We ran MPB, on r2SCAN+rVV10 with the gap of HSE06 on MgGaO(BO<sub>3</sub>) (Pnma) and found that its smallest distance between the centers of two waveguides for 1310 nm light is 3150 nm.

When Cu2SiS3 (Cmc21) is calculated with MPB, on r2SCAN with the gap of HSE06, the smallest distance between the centers of two waveguides for 1310 nm light is 1218 nm.

When CuInSeS (I2<sub>1</sub>2<sub>1</sub>2<sub>1</sub>) is calculated with MPB, on r2SCAN with the gap of HSE06, the smallest distance between the centers of two waveguides for 1310 nm light is 1054 nm.

We ran MPB, on r2SCAN with the gap of HSE06 on the potassium scandium selenide KScSe<sub>2</sub> (R-3m) and found that its smallest distance between the centers of two waveguides for 1310 nm light is 1445 nm.

We ran MPB, on r2SCAN with the gap of HSE06 on Zn4Se3S (R3m) and found that its smallest distance between the centers of two waveguides for 1310 nm light is 1461 nm.

When InSiS3 (P-31m) is calculated with MPB, on r2SCAN with the gap of HSE06, the smallest distance between the centers of two waveguides for 1310 nm light is 1292 nm.

When Cu<sub>2</sub>InAlSeS<sub>3</sub> (P1) is calculated with MPB, on r2SCAN with the gap of HSE06, the smallest distance between the centers of two waveguides for 1310 nm light is 1311 nm.

When the magnesium cadmium zinc telluride MgCd<sub>2</sub>ZnTe<sub>4</sub> (I-4) is calculated with MPB, on r2SCAN+rVV10 with the gap of HSE06, the smallest distance between the centers of two waveguides for 1310 nm light is 1295 nm.

We ran MPB, on r2SCAN with the gap of HSE06 on cristobalite-like germanium diselenide (I-42d) and found that its smallest distance between the centers of two waveguides for 1310 nm light is 1175 nm.

When In<sub>2</sub>(CN<sub>2</sub>)<sub>3</sub> (R-3c) is calculated with MPB, on r2SCAN with the gap of HSE06, the smallest distance between the centers of two waveguides for 1310 nm light is 1708 nm.

When K2GeAs2 (Ibam) (gap: own, wavelength: 1310, height: 262) is calculated with MPB, on r2SCAN, the smallest distance between the centers of two waveguides for 1310 nm light is 1104 nm.

When Cu<sub>2</sub>CdSiTeS<sub>3</sub> (Pmn2<sub>1</sub>) is calculated with MPB, on r2SCAN with the gap of HSE06, the smallest distance between the centers of two waveguides for 1310 nm light is 1191 nm.

We ran MPB, on r2SCAN with the gap of HSE06 on the barium copper sulfide Ba<sub>2</sub>Cu<sub>2</sub>S<sub>3</sub> (C2/m) and found that its smallest distance between the centers of two waveguides for 1310 nm light is 1335 nm.

We ran MPB, on r2SCAN with the gap of HSE06 on the lithium beryllium arsenide LiBeAs (P4/nmm) and found that its smallest distance between the centers of two waveguides for 1310 nm light is 1058 nm.